crystal  space group  system  functional  remark  result  expt.
WC-type NbN  P-6m2  -  HISS  -  density of states within about 0.2 eV of the Fermi level 0.023 states/eV per atom  -
monoclinic SrPb$_2$Br$_5$Cl  Cm, monoclinic  -  PET-OMat-S (machine-learned potential)  -  lowest optical phonon at the zone centre (negative if imaginary) 19.70 cm⁻¹  -
monoclinic Sr$_2$LuWO$_6$ (strontium lutetium tungsten oxide)  C2/m, monoclinic  -  MS1  doubtful: it includes the strain energy of another functional's geometry  formation energy -2.9 eV/atom  -
hexagonal ScRuSi  -  -  SevenNet-l3i5 (machine-learned potential)  -  formation energy -0.9 eV/atom  -
10H-SiC  P3m1, trigonal  under biaxial strain of +0.5% in the (10-10) plane  DFT (r2SCAN)  -  static dielectric constant 10  unstrained SiC (phase not stated): static permittivity = 10 (300 K)
cubic Cu$_3$TaSe$_4$ (copper tantalum selenide)  P-43m, cubic  -  DFT (PBEsol)  -  lowest optical phonon at the zone centre (negative if imaginary) 41.03 cm⁻¹  -
tetragonal TiNb$_2$Si$_2$ (titanium niobium silicide)  P4/mbm, tetragonal  -  DFT (PBEsol)  -  elastic constant C33 323.1 GPa; elastic constant C44 150.2 GPa; Poisson's ratio (Hill average) 0.222; longitudinal speed of sound in a polycrystal 7.657 km/s; transverse speed of sound in a polycrystal 4.578 km/s; elastic Debye temperature 607.9 K  -
triclinic MnSc$_2$S$_2$Se$_2$  P1, triclinic  -  DFT (PBEsol)  -  lowest optical phonon at the zone centre (negative if imaginary) 63.46 cm⁻¹  -